oxidative addition RhCl3(g) + Cl2(g) → RhCl5(g) / ωB97X-D3(BJ) (remark: the path may end in a higher isomer of the product) / Hirshfeld charge at the Rh center of the product: 0.47 e